Simulation summary

Formula, Case, Theory, Remark, Result
(101)-oriented alpha-cristobalite SiO2 with 4.9 Q3 Si-OH surface sites per nm², "band of the bend of CH bonded to two C and Hf (mixed with the C-C stretch of CH bonded to two C and Hf; the 4th highest in wavenumber of 6 such; 2 modes per cell) at the reacting site after the step O-H* + HfCp(NMe2)3 → O-Hf(C5H5)(NMe2)2* + HNMe2, 1.6 nm² supercell", r2SCAN+rVV10, such values missed their lab check in r2SCAN+rVV10; the product may have lower forms, ω_harm (intensity-weighted mean) 1034 cm^-1; harmonic wavenumber with deuterium substituted for hydrogen 787 cm^-1
"Ru(0001)-p(2×2)-O (θ = 1/4, hcp sites)", "S atom (in C6H5S; bonded to C, and to 2 Ru of the surface) of reacted PhSH (split into C6H5S (on O and Ru) and H (on Ru)), coverage = 0.99/nm2", r2SCAN on r2SCAN+rVV10 geometries, other products may be lower, "atoms-in-molecules (AIM) charge on S in the ground state -0.16 e; S Bader charge (core-hole state, incl. hole charge) -0.23 e; gain in QTAIM electron population of the adsorbate due to the core hole (exaggerates the charge transfer) 0.88"